With PET-MAD-S 1.6 (machine-learned potential), we obtain for Zn3HgCd3Te7 [R3m] (remark: without LO-TO splitting) a top optical phonon of 192 cm-1.

Calculations on ordered PbSe0.8Te0.2 [R-3m] (at 2 GPa) with GGA-PBEsol (remark: without LO-TO splitting) yield a top optical phonon of 152 cm-1.

With GGA-PBEsol, we obtain for Cs2Te5 [C2/m] (remark: without LO-TO splitting) a top optical phonon of 149 cm-1.

Calculations on Mg2PbGeBi4 [I-4] with GGA-PBEsol (remark: without LO-TO splitting) yield a top optical phonon of 238 cm-1.